{"formula": "ZnBa2B6O12", "sg": "P-1", "case": "p-type conduction", "xc": "HSE06+SOC", "Seebeck coefficient at 900 K and a carrier concentration of 1e+18 cm⁻³ [μV/K]": 715, "Seebeck coefficient at 900 K and a carrier concentration of 1e+19 cm⁻³ [μV/K]": 517, "Seebeck coefficient at 900 K and a carrier concentration of 1e+20 cm⁻³ [μV/K]": 317, "Seebeck coefficient at 900 K and a carrier concentration of 1e+21 cm⁻³ [μV/K]": 111}